Simulation summary

gaseous TiF2Cl2, name: dichlorodifluorotitanium
functional: ωB97M-V//ωB97X-D3(BJ)
cation energy change on optimisation from the neutral molecule's geometry: -0.66 eV
energy change of the anion on relaxation from the neutral geometry: -0.73 eV

gas-phase DEA reaction TaHCl2 + e⁻ → TaHCl + Cl⁻
functional: PBE0-D3(BJ)//ωB97X-D3(BJ)
remark: not checked against measurements; a ground state's spin is unsure
thermochemical reaction threshold ΔE(0 K): 1.72 eV

pristine Mo(110), ordered monolayer of the amine C6H7N (R-NH2 → RNH2*, R = phenyl), areal density 3.58 nm⁻², 1-molecule supercell
functional: optB88-vdW on rev-vdW-DF2 geometries
remark: not checked against measurements
grafting energy per molecule from the vapour onto the ungrafted surface (favourable when negative): -1.41 eV

gas-phase reaction GaCl2(OH) → GaCl(OH) + Cl
functional: r²SCAN-D4//PBE0-D3(BJ)
remark: not checked against measurements
BDE at 298 K: 402.5 kJ/mol

the reaction CH3CCHC(CH2)O* → CH3CCHCCH2* + O* on Co/Si-terminated CoSi(100)
functional: r²SCAN+rVV10//rev-vdW-DF2
remark: the same calculation in rev-vdW-DF2 missed its lab check; the slab's lower magnetic state isn't used
transition-state energy relative to the adsorbed reactant: 0.83 eV

tantalum carbide [Fm-3m], Ag impurity, rich conditions defined by equilibrium with the elemental solids or by vacancy formation energies falling to zero, other intermetallic or compound phases disregarded
functional: r2SCAN
remark: this method missed its lab check
activation energy for Ta-vacancy-mediated diffusion at equilibrium under Ta-rich conditions, referenced to the most stable site: 7.33 eV
Q (V_C mechanism, equilibrium, Ta-rich, from the most stable site): 3.94 eV
Q (V_Ta mechanism, equilibrium, C-rich, from the most stable site): 6.70 eV
activation energy for C-vacancy-mediated diffusion at equilibrium under C-rich conditions, referenced to the most stable site: 5.83 eV

dissociative electron attachment to gas-phase CH2FCH=CH2 giving H⁻ + CHFCHCH2, parent molecule: 3-fluoropropene
functional: B2GP-PLYP-D3(BJ)//ωB97X-D3(BJ)
remark: not checked against measurements
thermochemical reaction threshold ΔE(0 K): 2.99 eV

Ru(0001) surface with an adatom, reaction RuCl2(CO)* + CO(g) → RuCl2(CO)2* at the added Ru atom (originally bonded to 3 Ru), A = 1.57 nm² per surface cell
functional: rev-vdW-DF2//r²SCAN+rVV10
remark: not checked against measurements; a state may be metastable; its electronic state is in doubt
ΔE of ligand uptake: -2.22 eV